How well do first-principles methods describe LaNi9In2 (P4/mbm)?

### Lattice constant a
| source | value | notes |
|---|---|---|
| DFT-r2SCAN | 8.239 Å | calculated |
| DFT-PBE | 8.307 Å | calculated |
| experiment | 8.339 Å | YNi9In2 type |

### Lattice constant c
| source | value | notes |
|---|---|---|
| DFT-r2SCAN | 4.869 Å | calculated |
| DFT-PBE | 4.874 Å | calculated |
| experiment | 4.877 Å | YNi9In2 type |